Compound; System; Theory; Remark; Harmonic wavenumber [cm-1]
H-terminated Si(100)-(2×1) (one H per dimer atom); gain peak (mostly the N-C stretch of CH3 bonded to N) in the infrared difference spectrum (after less before, reacting groups only, field normal to the surface, 20 cm-1 line width) of the step Si-H* + Hf(NEtMe)4 → Si-Hf(NEtMe)3* + HNEtMe, 1.2 nm² cell; r2SCAN+rVV10; the product may have lower forms; 986